DFT results

r²SCAN run on ordered In₀.₅Ga₀.₅N (No. 160), neutral vacant gallium site (VGa), 28-atom supercell finished: mean outward shift of the defect site's first shell of neighbours = 0.318 Å, largest shift of a host atom = 0.429 Å
r²SCAN run on RhPb₂ intermetallic (No. 140), neutral antisite lead on the rhodium sublattice (PbRh), Rh-rich limit, 24-atom supercell (remark: doubtful: it includes the strain energy of another functional's geometry) finished: formation energy = 1.54 eV
PBE run on tantalum tungsten platinum silicide (Ta₂WPtSi₄) (No. 6) finished: formation energy = -0.20 eV per atom
PBE run on rubidium lithium hydride (RbLi₂H₃) (No. 164), magnesium on the lithium site (MgLi), substituted fraction x = 1/8 finished: substitution energy = 0.90 eV
PBE run on cobalt zirconium silicide (Co₂ZrSi₂) (No. 139), nickel on the cobalt site (NiCo), substituted fraction x = 1/10 (remark: doubtful: it includes the strain energy of another functional's geometry) finished: substitution energy = 0.02 eV
PBEsol run on Zn5S3Te2 (C2), (100) surface, 13.4 Å film finished: surface energy = 0.75 J/m²
LDA run on Nb, manganese substitutional (MnNb), x_Mn = 3.12% finished: density of states within about 0.4 eV of the Fermi level = 1.212 states/eV per atom
PBE run on scandium indium aluminum nitride (ScInAlN₃) (No. 164), carbon on the nitrogen site (CN) (next to 6 In), substituted fraction x = 1/24 finished: calculated widest gap near the Fermi level = 0.372 eV, calculated gap between filled and empty levels = 0.000 eV
PET-OMat-S (machine-learned potential) run on gold yttrium sulfide (AuYS₂) (No. 156) finished: shear modulus (Hill average) = 11.25 GPa, Young's modulus (Hill average) = 31.39 GPa, elastic constant C11 = 72.01 GPa, elastic constant C12 = 52.65 GPa, elastic constant C13 = 35.75 GPa, elastic constant C33 = 61.15 GPa
LDA run on hafnium tantalum carbide (HfTa₂C₃) (No. 164), neutral antisite tantalum on the hafnium sublattice (TaHf), vs. pure elements, 24 atoms/cell (remark: doubtful: it includes the strain energy of another functional's geometry) finished: formation energy = 1.01 eV
r²SCAN run on Cu2IrOsO6 (R-3) (remark: doubtful: it includes the strain energy of another functional's geometry) finished: formation energy = -0.78 eV per atom
PBE+D3(BJ) run on bismuth antimonide (BiSb) (No. 10), (001) face, film 6.4 angstroms in thickness (remark: doubtful: the k-points may have missed a band edge, or a crossing of bands) finished: ionization potential = 3.67 eV
r²SCAN run on LiMgAs (F-43m), (110) surface, 6.6 Å film finished: surface energy = 0.78 J/m²
rSCAN run on willemite-II Si₃N₄, carbon on the nitrogen site (CN), substituted fraction x = 1/16 finished: calculated widest gap near the Fermi level = 2.371 eV, calculated gap between filled and empty levels = 1.658 eV [experimental value: undoped Si3N4 (amorphous): band gap = 5.0 eV (298 K)]
LDA run on BNbO4 (I41/amd), neutral B vacancy, 36-atom cell, from the pure elements finished: formation energy = 11.69 eV
GLLB-SC run on delta-GaSe (P63mc), sheet, 3 layers finished: mean electron effective mass = 0.15 electron masses